Crystal & Space group & System & Functional & Remark & Result \\
\hline
Sc$_{5}$SnBi$_{4}$ intermetallic & I4/m & Ag replacing Bi ($\mathrm{Ag_{Bi}}$), on 1 of 12 sublattice sites & r2SCAN+SOC & - & density of states within about 0.4 eV of the Fermi energy 0.281 states/eV per atom \\
Ba$_{2}$Au intermetallic & P-3m1 & - & r2SCAN & - & density of states within about 0.4 eV of the Fermi energy 0.822 states/eV per atom \\
Cu5Si2S7 & C2 & neutral S interstitial, 28-atom cell & MS-PBEl & - & density of states within about 0.4 eV of the Fermi energy 0.383 states/eV per atom \\
platinum zinc antimonide Pt$_{3}$ZnSb$_{2}$ & Cmcm & - & optB88-vdW & - & density of states within about 0.4 eV of the Fermi energy 0.387 states/eV per atom \\
Ti2In5 & P4/mbm & Ag substituting for Ti, 1 in 8 & HSE06 & - & density of states within about 0.4 eV of the Fermi energy 0.476 states/eV per atom \\
Sr$_{2}$Rh$_{3}$Sn intermetallic & R-3m & Ba replacing Sr ($\mathrm{Ba_{Sr}}$), on 1 of 8 sublattice sites & WC & - & density of states within about 0.4 eV of the Fermi energy 0.659 states/eV per atom \\
Sn5Ge5Si2 & Pm & - & LDA & - & density of states within about 0.4 eV of the Fermi energy 0.083 states/eV per atom \\
hafnium ruthenium carbide Hf$_{2}$Ru$_{6}$C & Fm-3m & neutral antisite Ru on the Hf sublattice ($\mathrm{Ru_{Hf}}$), supercell of 36 atoms & HSE06 & - & density of states within about 0.4 eV of the Fermi energy 0.521 states/eV per atom \\
titanium tantalum carbide Ti$_{3}$TaC & C2/m & neutral vacant C site ($\mathrm{Va_{C}}$), supercell of 30 atoms & HISS & - & density of states within about 0.4 eV of the Fermi energy 0.634 states/eV per atom \\
Co2NiAgAl4 & C2/m & Zn substituting for Co, 1 in 8 & HSE06 & - & density of states within about 0.4 eV of the Fermi energy 0.201 states/eV per atom; spin polarisation near the Fermi level -10.59 %; total magnetization of the cell 9.064 Bohr magnetons; highest spin magnetic moment among all atomic sites 1.495 Bohr magnetons \\
Ge5Si4C & Imm2 & - & PBEsol & - & density of states within about 0.4 eV of the Fermi energy 0.100 states/eV per atom \\
zirconium iron arsenide Zr$_{6}$FeAs$_{2}$ & P31m & Ge replacing As ($\mathrm{Ge_{As}}$), on 1 of 6 sublattice sites & HSE06 & doubtful: the cells may differ in a second way, such as a distortion that only some of them made, so their differences needn't come from the stated change & density of states within about 0.4 eV of the Fermi energy 0.639 states/eV per atom \\
TaCoTe2 & P21/c & - & rVV10 & - & density of states within about 0.4 eV of the Fermi energy 0.779 states/eV per atom \\
post-perovskite calcium ruthenium trioxide & - & In replacing Ru ($\mathrm{In_{Ru}}$), on 1 of 6 sublattice sites & r2SCAN & - & density of states within about 0.4 eV of the Fermi energy 0.639 states/eV per atom \\
tantalum niobium antimonide Ta$_{2}$NbSb & P4$_{2}$/mmc & neutral vacant Nb site ($\mathrm{Va_{Nb}}$), supercell of 32 atoms & r2SCAN & - & density of states within about 0.4 eV of the Fermi energy 0.561 states/eV per atom \\
La6AsP2Se3 & C2/m & neutral As interstitial, 36-atom cell & PBEsol & - & density of states within about 0.4 eV of the Fermi energy 0.384 states/eV per atom \\
TiAg$_{4}$ intermetallic & C2/m & - & HSE06 & - & density of states within about 0.4 eV of the Fermi energy 0.513 states/eV per atom \\
Ru$_{3}$Co$_{5}$Ni$_{2}$ intermetallic & Cm & - & PBEsol & - & density of states within about 0.4 eV of the Fermi energy 1.286 states/eV per atom; spin polarisation near the Fermi level -13.24 %; highest spin magnetic moment among all atomic sites 1.539 Bohr magnetons \\
Hf$_{3}$PdNiAuAl$_{3}$ & P3 & neutral antisite Pd on the Hf sublattice ($\mathrm{Pd_{Hf}}$), supercell of 27 atoms & AM05 & - & density of states within about 0.4 eV of the Fermi energy 0.574 states/eV per atom \\
scandium gallium nitride Sc$_{3}$GaN & Pm-3m & - & HISS & - & density of states within about 0.4 eV of the Fermi energy 0.370 states/eV per atom \\
RuRh$_{7}$Pt$_{4}$ intermetallic & P-3m1 & Au replacing Rh ($\mathrm{Au_{Rh}}$) (site 4 of 4), 14.3% Au-doped & vdW-DF3-opt1 & - & density of states within about 0.4 eV of the Fermi energy 1.384 states/eV per atom \\
Sc4Hf3Zr3Co4 & P-1 & - & WC & - & density of states within about 0.4 eV of the Fermi energy 1.145 states/eV per atom \\
barium iron niobate (Ba$_{2}$FeNbO$_{6}$) & P4/mmm & neutral antisite Fe on the Nb sublattice ($\mathrm{Fe_{Nb}}$), supercell of 40 atoms & r2SCAN & not the ground state & density of states within about 0.4 eV of the Fermi energy 0.043 states/eV per atom; spin polarisation near the Fermi level 39.14 %; total magnetization of the cell 23 Bohr magnetons; highest spin magnetic moment among all atomic sites 4.054 Bohr magnetons \\
scandium sulfide Sc$_{5}$S$_{2}$ & C2/c & - & HSE12s & - & density of states within about 0.4 eV of the Fermi energy 0.662 states/eV per atom \\